Simulation summary

At the PET-OMat-S (machine-learned potential) level, AlAu$_{2}$Cu$_{4}$GaMg$_{8}$ in P2/m, no. 10 (remark: doubtful: the cell and its end members may not have kept one structure) shows a ΔE$_{mix}$ vs. R$\bar{3}$m Mg$_{4}$AuCu$_{2}$Ga and R$\bar{3}$m Mg$_{4}$AuCu$_{2}$Al of -0.219 meV/atom.